Calculated properties

Si replacing one Ni atom at a depth of 3.8 Å in Ni-terminated δ-Ni2Si(100), indexed with b < a < c, Si off-site after relaxation by rev-vdW-DF2 (remark: this method missed its lab check on pure metals; the clean slab may be magnetic; run without spin, though it may be magnetic; a host atom moved far off its site) -> substitution energy ΔE_sub (Si source: solid Si, Ni sink: bulk ferromagnetic Ni) 0.66 eV
4-formula-unit perovskite SrTiO3 cell containing 2 Na in place of Sr and 1 vacant O site, energetically most favorable arrangement found, stress-free monoclinic cell (Cm) by HSE06 on r2SCAN+rVV10 geometries (remark: not checked against measurements) -> calculated bandgap 4.11 eV
interstitial H in amorphous In-Ga-Zn oxide (In:Ga:Zn = 2:1:2), Fermi level at the conduction band minimum, against ½H2 by DD-PBE0 (remark: a learned potential made the glass; not checked against measurements) -> site-to-site standard deviation of the formation energy in charge state +1 0.23 eV, site-to-site spread (1σ) in the formation energy of the -1 state with only the hydride counted for the -1 state 0.31 eV
cubic HfN (Fm-3m), Li solute, element-rich limits at μ_i = μ_i(pure element) or where a vacancy formation energy reaches zero, other compounds neglected by RPBE on r2SCAN geometries (remark: not checked against measurements) -> activation energy for interstitial diffusion at equilibrium under Hf-rich conditions, referenced to the most stable site 6.37 eV, activation energy for interstitial diffusion at equilibrium under N-rich conditions, referenced to the most stable site 7.14 eV
O3* on O-precovered Rh(111), 9.9 O nm⁻², in-plane cell area 1.01 nm² by RPBE//rev-vdW-DF2 (remark: the same calculation in rev-vdW-DF2 missed its lab check on clean surfaces; the layer rearranges into a higher form than its reference, and a lower one may exist; it may split as it lands; the search may have missed a lower arrangement of the layer) -> E_ads (negative if bound) -0.27 eV
CH2⁺ + CH3 + 2e⁻ fragmentation channel of gas-phase C2H5 under electron impact, parent molecule: ethyl radical by PBE0-D3(BJ)//ωB97X-D3(BJ) (remark: not checked against measurements) -> thermochemical threshold at 0 K 14.73 eV
gaseous TiF2(NH2)⁻, singlet, anion of: amidodifluorotitanium by PBE0-D3(BJ)//ωB97X-D3(BJ) (remark: a ground state's spin is unsure) -> electronic energy difference (triplet minus singlet) -0.12 eV
the gas-phase reaction SiH3N(C(CH3)(NCH(CH3)2))(CH(CH3)2) → SiH3N(C(CH3)(NCHCH3))(CH(CH3)2) + CH3 by a collision-limit estimate on PBE0-D3(BJ) with Lindemann falloff (remark: not checked against measurements) -> log k upper limit (base 10, k in s⁻¹) at 300 °C and 100 Pa N2 -7.9
atomic hydrogen adsorbed as a layer on Si-terminated tetragonal WSi2(112), in-plane cell area 1.24 nm² by RPBE//rev-vdW-DF2 (remark: not checked against measurements; the surface itself rearranges; may be far too high, as forms that rebuild the surface were set aside) -> adsorbate formation energy averaged over the layer, 23.3 nm⁻², with the chemical potential set by H2(g) 0.07 eV
quartz (SiO2) (P3_221), N–Cu complex (N_O–Cu_i), charge -1, spin 1/2, about C1 symmetry, nucleus: Si with 4 O at 1.65 to 1.74 Å and 1 Cu at 2.31 Å, 2.31 Å from the atom with the most spin by r2SCAN on HSE06 geometries (remark: this charge is never the stable one; the isotropic part lacks core polarization) -> ²⁹Si isotropic hyperfine coupling constant -348 MHz, ²⁹Si anisotropic HFCC A_aniso (A∥ = A_iso + 2A_aniso) -23.2 MHz
CrB-type ZrAl (Cmcm), at the r2SCAN equilibrium geometry, lattice constants ordered a < c < b by DFT-PBEsol -> ballistic-limit conductance per cross-sectional area, current crossing the (111) plane 0.699 ×10¹⁵ S/m²
α-MoTe2, As replacing Mo (AsMo) by hybrid DFT (HSE06) -> nearest-neighbour As–Te distance, charge state -2 2.70 angstrom, off-center distance of the As dopant, charge state -2 0.85 angstrom
one Cu adatom on Cu(111) with substitutional Ge at x = 0.25 in the first atomic layer by r2SCAN+rVV10 (remark: not checked against measurements; the added element's arrangement is assumed) -> E_d (hopping, easiest direction) 0.108 eV
SiGe (F-43m) with B on 3.7% of the Si sites (8.7×10²⁰ cm⁻³), ordered alloy, periodic array of neutral dopants, at the undoped r2SCAN lattice, no spin-orbit coupling by HSE06 on r2SCAN geometries (remark: not checked against measurements) -> ratio of doped to pristine band group velocity at the Fermi level, with supercell folding corrected for 1.01, fraction of spectral weight remaining in the unfolded band at the Fermi surface (FS) 99 %, B-derived fraction of the band at the Fermi level E_F 2.0 %, replaced-atom character of the undoped band at the Fermi surface 1.5 %
amorphous In-Ga-Zn-O (In:Ga:Zn = 1:4:1), O atom (bonded to 1 In, 1 Ga and 2 Zn at 1.84 to 2.17 Å), pristine, quenched model 1 by r2SCAN with semicore states (remark: such values missed their lab check; a learned potential made the glass) -> ¹⁷O QCC (C_Q) -3.25 MHz
gaseous P(SiH3)3, name: tris(silyl)phosphine by B2GP-PLYP-D3(BJ)//ωB97X-D3(BJ) (remark: not checked against measurements) -> vertical ionization potential 9.38 eV, AIE 8.14 eV